Within HSE, a neutral sulfur vacancy in wurtzite zinc sulphide (36-atom supercell) is found to have a calculated largest eigenvalue gap in the neighborhood of the Fermi level of 2.929 eV and a calculated HOMO-LUMO gap of 2.929 eV. In experiments on undoped ZnS (2H, P63mc), the band gap is 3.91 eV (2 K, gap at Gamma).